First-principles data

strained cells' stresses (r2SCAN) predicts that alpha-scandium oxide hydroxide [Pnma] has an input longitudinal modulus for the AMSET calculation of 188 GPa.

strained cells' stresses (r2SCAN) predicts that MgZn2P2 [P-3m1] has an input longitudinal modulus for the AMSET calculation of 138 GPa.

strained cells' stresses (r2SCAN) gives AgZn2InS4 [I-4] (temperature: 600, bands: hse06, carriers: electrons, doping: 19) an input longitudinal modulus for the AMSET calculation of 102 GPa.

strained cells' stresses (r2SCAN) predicts that HgZn2Se3 [Cc] has an input longitudinal modulus for the AMSET calculation of 91 GPa.